Computed values

* amorphous InGaZnO4 (a-InGaZnO4), O atom (bonded to 3 In and 1 Zn; 2.62 Å from the defect) at an O vacancy holding two H (charge 0; as two H on metals; the missing O was bonded to 3 In and 1 Ga; nearest metals Ga at 1.7 Å, In at 2.1 Å, In at 2.3 Å, In at 2.6 Å and Zn at 3.4 Å): HSE06 on r2SCAN geometries (remark: such values missed their lab check; a learned potential made the glass; the sign means little, as η is near 1) ¹⁷O quadrupolar coupling constant C_Q 1.93 MHz
* amorphous In-Ga-O with In:Ga = 1:1, O atom (bonded to 3 In; to 3 In and 1 Ga without the defect; 1.62 Å from the defect) at interstitial H (charge -1; as a hydroxyl; nearest metals Ga at 2.5 Å, In at 2.6 Å, In at 2.8 Å, In at 2.9 Å and In at 3.0 Å): HSE06 on r2SCAN geometries (remark: such values missed their lab check; a learned potential made the glass; metals trap two of the electrons, and in HSE06 such forms are almost never as stable as charge +1; includes a lasting rearrangement of the glass) ¹⁷O quadrupolar coupling constant C_Q 3.64 MHz
* amorphous In-Ga-Zn oxide (In:Ga:Zn = 5:1:6), O atom (neighbours Zn at 1.92 Å (which has 5 O), In at 2.04 Å (6 O), In at 2.09 Å (6 O); 3.72 Å from the defect) at interstitial H (charge -1; as H on metal; nearest metals Zn at 1.7 Å, Zn at 1.8 Å, In at 2.6 Å, In at 2.9 Å and Ga at 3.0 Å): HSE06 on r2SCAN geometries (remark: such values missed their lab check; a learned potential made the glass; usually not the lowest form at this charge) ¹⁷O quadrupolar coupling constant C_Q 4.52 MHz, EFG asymmetry parameter η 0.48
* amorphous Ga-Zn-O with Ga:Zn = 1:2, O atom (bonded to 1 Ga and 3 Zn at 1.86 to 1.99 Å), pristine structure from quench run 1: r2SCAN with semicore states (remark: such values missed their lab check; a learned potential made the glass; the sign means little, as η is near 1) ¹⁷O quadrupolar coupling constant C_Q -2.40 MHz